Relaxed structures from a DFT study of interstitial Zn at the perfect screw dislocation in Si (Fd-3m)

They can include metastable forms and reference structures, such as a clean host or a free molecule. Learned potentials proposed many of the starting structures, and made any amorphous part.

The defect in the dipole's cell (Si576Zn, charge -2), relaxed in r2SCAN:
577
Lattice="20.3435 -18.8596 1.9249 19.8426 18.8596 -1.9245 0 0 15.3992" pbc="T T T"
Si 28.889 9.814 -0.96
Si 13.284 8.967 -0.686
Si 26.657 9.068 -0.731
Si 13.277 6.611 -0.621
Si 15.504 9.775 -0.551
Si 24.415 13.012 -0.581
Si 17.762 5.876 -0.459
Si 24.436 5.926 -0.533
Si 19.981 6.683 -0.451
Si 19.975 9.039 -0.495
Si 22.196 9.845 -0.539
Si 15.505 12.133 -0.52
Si 22.193 12.203 -0.489
Si 17.724 12.935 -0.447
Si 17.789 3.522 -0.317
Si 17.702 15.29 -0.317
Si 19.914 16.107 -0.296
Si 15.731 0.363 -0.023
Si 39.055 0.388 0.012
Si 19.851 18.459 -0.046
Si 13.567 -0.453 0.053
Si 5.597 0.447 0.083
Si 24.651 -3.491 0.399
Si 13.503 -2.812 0.364
Si 5.48 2.791 0.363
Si 34.496 3.463 0.382
Si 26.882 -2.688 0.538
Si 32.267 2.632 0.49
Si 11.317 -3.7 0.646
Si 7.712 3.512 0.612
Si 11.304 -6.019 0.719
Si 7.707 5.887 0.707
Si 29.141 -6.657 0.849
Si 30.013 6.657 0.836
Si 29.143 -9.025 0.926
Si 30.016 9.019 0.915
Si 9.052 -6.686 1.04
Si 9.924 9.02 0.974
Si 9.923 6.655 1.054
Si 31.349 -5.868 1.19
Si 27.775 3.596 1.217
Si 27.776 5.941 1.161
Si 12.159 9.769 1.19
Si 25.544 9.855 1.233
Si 31.33 -3.475 1.296
Si 14.41 5.842 1.346
Si 25.545 12.217 1.295
Si 6.766 -2.661 1.373
Zn 29.321 0.134 1.379
Si 12.201 2.68 1.354
Si 16.631 6.646 1.439
Si 23.321 6.706 1.403
Si 16.628 9.002 1.388
Si 23.318 9.064 1.369
Si 18.848 9.806 1.429
Si 14.38 12.918 1.391
Si 4.548 -3.485 1.495
Si 33.575 -2.797 1.528
Si 25.571 2.789 1.525
Si 14.423 3.485 1.496
Si 21.102 5.904 1.481
Si 18.843 12.162 1.469
Si 21.06 12.969 1.458
Si 10.283 -0.548 1.606
Si 18.913 2.736 1.64
Si 21.125 3.548 1.615
Si 21.034 15.323 1.597
Si 33.421 -0.457 1.797
Si 23.397 -0.375 1.918
Si 2.197 0.421 1.905
Si 12.402 0.355 1.886
Si 18.978 0.386 1.912
Si 25.59 0.442 1.869
Si 35.664 0.359 1.905
Si 16.774 -0.432 1.96
Si 6.676 -0.337 2.029
Si 19.151 -16.12 2.183
Si 21.362 -15.302 2.204
Si 21.285 -3.535 2.215
Si 16.83 -2.785 2.191
Si 21.343 -12.947 2.336
Si 19.088 -6.698 2.342
Si 14.618 -3.591 2.294
Si 23.5 -2.72 2.266
Si 35.636 2.702 2.258
Si 4.354 3.58 2.288
Si 16.869 -12.224 2.373
Si 23.562 -12.142 2.412
Si 16.868 -9.864 2.425
Si 23.564 -9.783 2.445
Si 19.091 -9.056 2.384
Si 14.628 -5.946 2.423
Si 21.308 -5.89 2.354
Si 14.642 -13.03 2.46
Si 25.792 -6.616 2.521
Si 10.154 -2.772 2.514
Si 12.408 -9.094 2.621
Si 25.786 -8.975 2.583
Si 12.412 -6.744 2.63
Si 28.046 -3.46 2.609
Si 31.143 3.459 2.56
Si 28.029 -5.839 2.715
Si 8.81 2.87 2.658
Si 31.139 5.831 2.693
Si 8.709 0.563 2.933
Si 28.892 9.823 2.893
Si 7.935 -5.866 3.029
Si 11.057 5.851 3.045
Si 32.506 -6.737 3.104
Si 28.9 2.852 3.133
Si 26.664 6.704 3.134
Si 26.662 9.064 3.127
Si 7.946 -3.498 3.151
Si 11.058 3.485 3.187
Si 13.283 6.632 3.228
Si 13.281 8.992 3.159
Si 30.248 -2.731 3.292
Si 24.439 5.927 3.323
Si 15.506 9.78 3.295
Si 22.192 9.839 3.307
Si 15.504 12.136 3.323
Si 24.41 13.002 3.258
Si 34.709 -3.585 3.446
Si 17.755 5.869 3.387
Si 19.975 6.677 3.395
Si 19.971 9.034 3.352
Si 22.189 12.196 3.357
Si 17.723 12.941 3.4
Si 36.924 -2.783 3.546
Si 3.4 -2.716 3.475
Si 28.735 0.562 3.541
Si 15.561 2.698 3.477
Si 17.778 3.513 3.526
Si 24.457 3.572 3.454
Si 17.703 15.296 3.53
Si 22.245 2.766 3.559
Si 19.913 16.11 3.554
Si 3.246 -0.375 3.817
Si 36.864 -0.43 3.773
Si 15.601 0.356 3.834
Si 22.305 0.415 3.823
Si 39.075 0.387 3.827
Si 19.841 18.46 3.816
Si 13.377 -0.46 3.934
Si 20.109 -0.403 3.854
Si 26.656 -0.372 3.875
Si 5.408 0.443 3.897
Si 32.479 0.357 3.886
Si 22.488 -16.09 4.103
Si 18.016 -15.347 4.136
Si 17.951 -3.569 4.13
Si 20.163 -2.754 4.11
Si 13.489 -2.804 4.212
Si 5.466 2.8 4.212
Si 17.996 -12.99 4.277
Si 24.682 -12.926 4.339
Si 20.217 -12.181 4.269
Si 20.213 -9.824 4.311
Si 15.751 -6.729 4.335
Si 22.431 -6.663 4.306
Si 17.97 -5.925 4.261
Si 24.627 -3.502 4.262
Si 34.516 3.486 4.252
Si 13.527 -12.251 4.435
Si 15.75 -9.087 4.366
Si 22.436 -9.02 4.355
Si 24.653 -5.86 4.407
Si 26.846 -2.7 4.411
Si 32.297 2.679 4.397
Si 26.907 -12.148 4.511
Si 13.53 -9.895 4.501
Si 26.91 -9.792 4.523
Si 11.257 -3.526 4.46
Si 30.441 -0.602 4.465
Si 7.652 3.685 4.497
Si 11.263 -5.902 4.554
Si 7.667 6.004 4.572
Si 29.151 -6.682 4.699
Si 30.011 6.647 4.688
Si 29.14 -9.042 4.771
Si 9.931 9.024 4.825
Si 30.016 9.012 4.761
Si 9.048 -6.672 4.896
Si 9.92 6.666 4.899
Si 31.409 -6.036 5.029
Si 27.781 5.922 5.043
Si 31.426 -3.72 5.117
Si 27.788 3.562 5.138
Si 12.168 9.753 5.067
Si 25.532 9.868 5.075
Si 25.531 12.223 5.144
Si 6.773 -2.692 5.192
Si 12.21 2.65 5.23
Si 14.406 5.832 5.193
Si 16.627 9 5.235
Si 23.312 9.066 5.218
Si 14.395 12.905 5.249
Si 4.552 -3.501 5.333
Si 14.429 3.471 5.348
Si 21.095 5.907 5.328
Si 16.628 6.642 5.287
Si 23.313 6.709 5.251
Si 18.848 9.808 5.275
Si 18.846 12.164 5.315
Si 21.066 12.974 5.304
Si 33.608 -2.812 5.386
Si 25.567 2.784 5.392
Si 21.044 15.331 5.443
Si 8.687 0.535 5.454
Si 18.904 2.737 5.484
Si 21.116 3.552 5.461
Si 33.68 -0.451 5.701
Si 6.568 -0.369 5.732
Si 18.973 0.385 5.73
Si 16.78 -0.433 5.758
Si 23.389 -0.376 5.803
Si 2.201 0.42 5.797
Si 25.583 0.439 5.762
Si 35.844 0.36 5.769
Si 12.295 0.324 5.878
Si 19.155 -16.124 6.023
Si 21.367 -15.312 6.047
Si 16.824 -2.784 6.03
Si 14.614 -3.594 6.137
Si 21.279 -3.534 6.072
Si 23.491 -2.72 6.129
Si 35.675 2.7 6.107
Si 4.351 3.578 6.142
Si 21.345 -12.957 6.182
Si 16.876 -12.213 6.227
Si 19.093 -9.052 6.236
Si 19.086 -6.696 6.196
Si 21.305 -5.889 6.208
Si 14.655 -13.017 6.324
Si 23.565 -12.154 6.261
Si 16.871 -9.856 6.278
Si 23.56 -9.799 6.294
Si 14.629 -5.949 6.263
Si 12.403 -9.09 6.444
Si 25.788 -9.021 6.428
Si 12.405 -6.732 6.432
Si 25.784 -6.66 6.367
Si 28.015 -3.526 6.439
Si 8.816 2.756 6.364
Si 31.125 3.469 6.431
Si 10.161 -2.881 6.505
Si 28.014 -5.887 6.561
Si 31.132 5.841 6.552
Si 28.887 9.819 6.737
Si 10.262 -0.575 6.782
Si 7.917 -5.863 6.885
Si 30.46 -0.657 6.877
Si 11.04 5.845 6.889
Si 32.525 -6.761 7
Si 7.913 -3.498 7.028
Si 30.276 -2.964 6.993
Si 28.913 2.738 7.046
Si 11.026 3.477 7.009
Si 26.638 6.747 6.963
Si 13.289 8.955 7.015
Si 26.649 9.091 6.966
Si 13.28 6.603 7.078
Si 15.508 9.767 7.148
Si 24.41 13.018 7.112
Si 17.758 5.878 7.237
Si 24.428 5.934 7.171
Si 19.976 6.687 7.244
Si 19.971 9.042 7.202
Si 22.192 9.848 7.157
Si 15.513 12.124 7.178
Si 22.19 12.206 7.209
Si 34.732 -3.6 7.299
Si 3.417 -2.713 7.316
Si 15.574 2.708 7.334
Si 24.441 3.579 7.305
Si 17.73 12.931 7.253
Si 36.94 -2.788 7.405
Si 22.228 2.771 7.407
Si 17.784 3.525 7.378
Si 17.713 15.285 7.384
Si 19.922 16.106 7.404
Si 32.476 0.314 7.624
Si 13.563 -0.452 7.747
Si 3.372 -0.371 7.675
Si 20.051 -0.403 7.704
Si 26.664 -0.385 7.741
Si 36.914 -0.438 7.667
Si 15.726 0.366 7.669
Si 22.246 0.419 7.67
Si 39.091 0.39 7.698
Si 19.863 18.457 7.653
Si 5.595 0.447 7.779
Si 22.484 -16.088 7.96
Si 18.039 -15.337 7.984
Si 17.937 -3.566 7.979
Si 20.147 -2.753 7.96
Si 28.789 0.522 8.005
Si 18.009 -12.984 8.125
Si 20.226 -12.178 8.116
Si 17.96 -5.921 8.111
Si 24.637 -3.51 8.107
Si 13.502 -2.81 8.061
Si 5.479 2.79 8.061
Si 34.528 3.472 8.089
Si 24.684 -12.928 8.198
Si 20.218 -9.823 8.159
Si 15.746 -9.083 8.217
Si 22.439 -9.02 8.203
Si 15.741 -6.726 8.187
Si 22.433 -6.664 8.155
Si 24.657 -5.868 8.25
Si 32.312 2.647 8.214
Si 13.52 -12.233 8.286
Si 13.518 -9.868 8.348
Si 11.317 -3.698 8.344
Si 26.859 -2.71 8.258
Si 7.712 3.508 8.312
Si 26.901 -12.134 8.409
Si 26.907 -9.784 8.402
Si 11.304 -6.017 8.417
Si 7.707 5.882 8.408
Si 30.011 6.673 8.536
Si 29.145 -9.047 8.626
Si 29.154 -6.687 8.551
Si 30.017 9.031 8.614
Si 9.052 -6.683 8.737
Si 9.927 9.008 8.678
Si 9.923 6.646 8.756
Si 31.393 -5.979 8.89
Si 27.755 3.673 8.917
Si 27.76 6 8.856
Si 12.169 9.736 8.904
Si 25.532 9.881 8.924
Si 31.407 -3.634 8.973
Si 25.538 12.236 8.991
Si 6.764 -2.659 9.072
Si 12.201 2.681 9.055
Si 14.408 5.845 9.052
Si 16.631 6.645 9.141
Si 23.309 6.717 9.101
Si 16.627 9.001 9.091
Si 23.312 9.074 9.067
Si 18.848 9.806 9.13
Si 14.393 12.898 9.096
Si 4.544 -3.48 9.191
Si 33.613 -2.821 9.227
Si 25.566 2.791 9.229
Si 14.422 3.487 9.198
Si 21.091 5.912 9.179
Si 18.843 12.161 9.174
Si 21.06 12.97 9.16
Si 10.282 -0.546 9.304
Si 18.902 2.739 9.338
Si 21.111 3.557 9.312
Si 21.033 15.323 9.302
Si 33.595 -0.469 9.51
Si 23.338 -0.379 9.629
Si 2.206 0.42 9.606
Si 12.403 0.357 9.585
Si 18.951 0.389 9.61
Si 25.514 0.433 9.578
Si 35.785 0.358 9.603
Si 16.755 -0.431 9.658
Si 6.671 -0.336 9.729
Si 19.162 -16.119 9.878
Si 21.369 -15.302 9.902
Si 21.275 -3.538 9.916
Si 16.825 -2.783 9.89
Si 21.345 -12.947 10.035
Si 19.086 -6.699 10.042
Si 14.615 -3.589 9.993
Si 23.486 -2.721 9.966
Si 35.672 2.702 9.957
Si 4.355 3.58 9.988
Si 16.879 -12.218 10.074
Si 23.563 -12.145 10.112
Si 16.872 -9.86 10.125
Si 23.563 -9.788 10.144
Si 19.094 -9.055 10.084
Si 14.628 -5.944 10.122
Si 21.305 -5.892 10.055
Si 14.656 -13.024 10.163
Si 25.791 -6.63 10.219
Si 10.154 -2.769 10.212
Si 31.162 3.495 10.239
Si 12.409 -9.089 10.32
Si 25.784 -8.985 10.282
Si 12.412 -6.74 10.329
Si 28.045 -3.501 10.286
Si 28.029 -5.868 10.408
Si 8.809 2.869 10.359
Si 31.151 5.858 10.387
Si 28.817 0.56 10.511
Si 8.706 0.563 10.633
Si 28.889 9.836 10.59
Si 7.933 -5.861 10.727
Si 32.528 -6.781 10.824
Si 7.945 -3.493 10.85
Si 28.916 2.876 10.76
Si 11.057 5.85 10.75
Si 26.635 6.763 10.809
Si 26.649 9.106 10.818
Si 30.289 -2.846 10.859
Si 11.058 3.483 10.89
Si 13.283 6.63 10.94
Si 13.281 8.99 10.881
Si 24.428 5.939 11.017
Si 15.507 9.777 11.003
Si 22.191 9.842 11.01
Si 15.504 12.132 11.036
Si 24.409 13.004 10.962
Si 34.728 -3.607 11.147
Si 24.441 3.581 11.144
Si 17.753 5.871 11.09
Si 19.972 6.68 11.098
Si 19.97 9.035 11.055
Si 22.189 12.198 11.059
Si 17.722 12.939 11.108
Si 3.399 -2.716 11.178
Si 15.559 2.7 11.18
Si 17.775 3.515 11.229
Si 17.699 15.295 11.243
Si 36.938 -2.791 11.25
Si 22.229 2.774 11.253
Si 19.91 16.109 11.262
Si 3.243 -0.376 11.524
Si 20.071 -0.404 11.55
Si 36.912 -0.438 11.491
Si 26.785 -0.33 11.463
Si 15.597 0.358 11.539
Si 22.248 0.423 11.513
Si 32.588 0.371 11.491
Si 39.106 0.387 11.539
Si 19.839 18.458 11.538
Si 30.508 -0.621 11.615
Si 13.374 -0.458 11.636
Si 5.406 0.443 11.601
Si 22.49 -16.09 11.803
Si 18.04 -15.34 11.836
Si 17.947 -3.569 11.83
Si 20.157 -2.753 11.81
Si 24.645 -3.482 11.946
Si 13.489 -2.801 11.912
Si 5.466 2.801 11.914
Si 34.536 3.493 11.939
Si 18.008 -12.984 11.977
Si 24.683 -12.927 12.04
Si 20.226 -12.175 11.969
Si 20.22 -9.818 12.011
Si 15.753 -6.724 12.034
Si 22.44 -6.654 12.004
Si 17.97 -5.923 11.961
Si 13.539 -12.236 12.131
Si 15.755 -9.08 12.065
Si 22.442 -9.013 12.054
Si 24.664 -5.846 12.1
Si 26.869 -2.662 12.069
Si 32.322 2.684 12.057
Si 26.907 -12.149 12.211
Si 13.536 -9.883 12.199
Si 26.91 -9.795 12.224
Si 11.257 -3.522 12.16
Si 7.652 3.687 12.199
Si 11.263 -5.896 12.253
Si 7.668 6.006 12.273
Si 29.151 -6.689 12.397
Si 30.014 6.67 12.372
Si 29.14 -9.046 12.471
Si 9.928 9.031 12.53
Si 30.018 9.028 12.456
Si 9.048 -6.663 12.594
Si 9.92 6.671 12.602
Si 31.407 -6.033 12.719
Si 27.766 3.639 12.722
Si 27.769 5.974 12.679
Si 31.413 -3.715 12.784
Si 12.156 9.784 12.778
Si 25.532 9.868 12.784
Si 6.774 -2.692 12.894
Si 12.211 2.65 12.933
Si 14.408 5.83 12.901
Si 16.628 9 12.941
Si 23.312 9.067 12.919
Si 25.532 12.223 12.85
Si 4.552 -3.5 13.037
Si 21.095 5.907 13.03
Si 16.629 6.641 12.993
Si 23.313 6.711 12.952
Si 18.85 9.807 12.98
Si 18.847 12.163 13.021
Si 14.382 12.916 12.953
Si 21.067 12.973 13.009
Si 33.6 -2.82 13.066
Si 25.574 2.797 13.064
Si 14.43 3.469 13.054
Si 21.044 15.33 13.147
Si 8.689 0.535 13.156
Si 18.904 2.737 13.186
Si 21.115 3.553 13.163
Si 25.594 0.439 13.349
Si 33.681 -0.46 13.365
Si 6.57 -0.369 13.435
Si 23.387 -0.365 13.44
Si 18.969 0.386 13.439
Si 16.778 -0.433 13.464
Si 2.2 0.418 13.51
Si 35.842 0.359 13.46
Si 12.297 0.324 13.582
Si 19.163 -16.123 13.728
Si 16.825 -2.783 13.732
Si 21.373 -15.31 13.751
Si 14.615 -3.591 13.838
Si 21.29 -3.528 13.767
Si 23.503 -2.705 13.812
Si 35.668 2.698 13.805
Si 4.352 3.58 13.845
Si 21.349 -12.954 13.885
Si 16.883 -12.207 13.925
Si 19.098 -9.047 13.936
Si 19.092 -6.691 13.895
Si 21.312 -5.883 13.905
Si 14.663 -13.01 14.02
Si 23.568 -12.15 13.962
Si 16.877 -9.851 13.977
Si 23.563 -9.794 13.993
Si 14.631 -5.945 13.963
Si 30.43 -0.614 14.04
Si 12.406 -9.08 14.141
Si 25.79 -9.014 14.126
Si 12.406 -6.725 14.131
Si 25.787 -6.652 14.061
Si 28.005 -3.507 14.1
Si 8.817 2.757 14.065
Si 31.149 3.5 14.082
Si 28.012 -5.87 14.249
Si 10.162 -2.881 14.206
Si 31.138 5.862 14.235
Si 10.263 -0.575 14.485
Si 7.918 -5.862 14.587
Si 30.241 -2.867 14.607
Si 28.895 2.893 14.6
Si 11.04 5.847 14.59
Si 32.5 -6.717 14.717
Si 7.915 -3.497 14.729
Si 28.626 0.613 14.652
Si 11.025 3.479 14.71
Si 26.654 6.717 14.661
Si 34.704 -3.589 15.001
Si 3.417 -2.715 15.02
Si 15.579 2.704 15.037
Si 24.451 3.571 14.992
Si 36.916 -2.783 15.11
Si 22.239 2.767 15.102
Si 32.359 0.313 15.203
Si 26.64 -0.38 15.343
Si 3.375 -0.373 15.382
Si 20.08 -0.4 15.401
Si 36.862 -0.433 15.387
Si 22.287 0.416 15.354
Si 22.484 -16.088 15.665
Si 18.035 -15.338 15.685
Si 17.945 -3.562 15.678
Si 20.158 -2.751 15.657
Si 18.008 -12.983 15.826
Si 20.226 -12.175 15.816
Si 17.965 -5.918 15.81
Si 24.685 -12.924 15.899
Si 20.221 -9.819 15.859
Si 15.75 -9.077 15.916
Si 22.443 -9.013 15.903
Si 15.746 -6.721 15.886
Si 22.44 -6.656 15.853
Si 24.665 -5.853 15.946
Si 13.525 -12.22 15.979
Si 13.522 -9.858 16.046
Si 26.902 -12.125 16.109
Si 26.908 -9.773 16.101
